Computed values

Q: What does r2SCAN+SOC give for holes in Sn3O4 [Pbam] (remark: The undoped crystal's own electrons and holes change the coefficient by 10 μV/K or more up to 10¹⁸ per cm³ at 900 K, and the second set's often at heavier doping and lower temperature too. Those values hang on the gap, and on giving electrons and holes the same relaxation time. r2SCAN usually makes a gap too narrow. HSE06 gives these bands a gap of 1.77 eV)?
A: The Seebeck coefficient at 900 K (doping 1e+18 per cm³) is 672 μV/K, the Seebeck coefficient at 900 K (doping 1e+19 per cm³) is 486 μV/K, the Seebeck coefficient at 900 K (doping 1e+20 per cm³) is 290 μV/K and the Seebeck coefficient at 900 K (doping 1e+21 per cm³) is 108 μV/K.

Q: What does HSE06+SOC give for NbIrSn [F-43m]?
A: The undoped carriers of each sign (900 K) is 8e+16 per cm³.

Q: What does HSE06+SOC give for Tl2O [No. 166]?
A: The undoped carriers of each sign (600 K) is 2.1e+16 per cm³ and the undoped carriers of each sign (900 K) is 7.4e+17 per cm³.

Task: estimate the DFT (r2SCAN) result for Mn2GaCr3S8 [R-3m] (at 600 K).
Answer: lattice thermal conductivity within one 100 nm grain (a) 3.2 W/(m K), lattice thermal conductivity within one 100 nm grain (b) 3.2 W/(m K) and lattice thermal conductivity within one 100 nm grain (c) 3.0 W/(m K)

Task: estimate the DFT (r2SCAN) result for Al2GeO4 [Ama2].
Answer: switching barrier upper bound 177 meV/atom, polar well depth upper bound 169 meV/atom, ideal switching field upper bound 72.1 MV/cm and non-polar reference's energy above the crystal 177 meV/atom

In experiments on MoO2Br2 (phase not stated), the formation enthalpy is -641 kJ/mol (298 K, hydrolysis calorimetry).
Task: estimate the r2SCAN+rVV10 result for MoO2Br2 [No. 9].
Answer: formation energy -1.42 eV per atom

Q: What does DFT (r2SCAN) give for BaCa2Ti2H14 [No. 139] (at 300 kelvin)?
A: The lattice thermal conductivity within one 100 nm grain (a) is 4.7 W/(m K), the lattice thermal conductivity within one 100 nm grain (b) is 4.7 W/(m K) and the lattice thermal conductivity within one 100 nm grain (c) is 4.5 W/(m K).

Q: What does HSE06+SOC give for mobile electrons in CrO3 [No. 40] (remark: The electrons are so heavy that they may hop rather than move in bands, which the calculation assumes)?
A: The Seebeck coefficient at 600 K (doping 1e+18 per cm³) is -842 μV/K, the Seebeck coefficient at 600 K (doping 1e+19 per cm³) is -643 μV/K, the Seebeck coefficient at 600 K (doping 1e+20 per cm³) is -445 μV/K and the Seebeck coefficient at 600 K (doping 1e+21 per cm³) is -245 μV/K.

Q: What does r2SCAN+rVV10 give for MoSeS [No. 164] (at 600 kelvin)?
A: The frequency below which heat is carried (50%) is 85 cm-1 and the frequency below which heat is carried (90%) is 144 cm-1.

Task: estimate the DFT (r2SCAN) result for La5O2NS4 [No. 12].
Answer: mean phonon frequency (La) 126 cm-1, mean phonon frequency (O) 340 cm-1, mean phonon frequency (N) 389 cm-1 and mean phonon frequency (S) 209 cm-1

Q: What does DFT (r2SCAN) give for ScAl(BO3)2 [No. 148]?
A: The highest polar longitudinal frequency is 1415 cm-1.

Q: What does HSE06+SOC give for MoO3 [No. 129]?
A: The undoped Seebeck coefficient (a, 600 K) is -515 μV/K, the undoped Seebeck coefficient (a, 900 K) is -354 μV/K, the undoped Seebeck coefficient (c, 600 K) is 34 μV/K and the undoped Seebeck coefficient (c, 900 K) is 286 μV/K.

In the lab, Na7Al(CO3)2(HCO3)2F4 (P-1) shows a refractive index of 1.479 (barentsite, at 589 nm, middle principal value).
Task: estimate the hybrid DFT (HSE06) result for Na7Al(CO3)2(HCO3)2F4 [No. 2].
Answer: electronic permittivity 2.12, refractive index 1.46, birefringence 0.138, reflectance below the gap 0.035 and electronic polarisability 21.0 Å³ per formula unit

Task: estimate the DFT (r2SCAN) result for heazlewoodite (Ni3S2).
Answer: superconducting temperature at other mu star (0.10) 0.00 K and superconducting temperature at other mu star (0.16) 0.00 K

Q: What does DFT (r2SCAN) give for Sr3HfTi2O9 [No. 164] (remark: has imaginary modes)?
A: The most imaginary phonon frequency is -115 cm-1 and the highest phonon frequency is 864 cm-1.

Q: What does DFT (r2SCAN) give for Y3ScO6 [Ia-3]?
A: The mean linear thermal expansion at 300 K is 7.3 ppm/K, the mean linear thermal expansion from 300 to 1000 K is 8.6 ppm/K, the fully quasi harmonic thermal expansion at 300 K is 7.6 ppm/K, the mean Gruneisen parameter at 300 K is 1.41, the thermal pressure at 300 K is 3.3 MPa/K and the zero point swelling is 0.66 % of volume.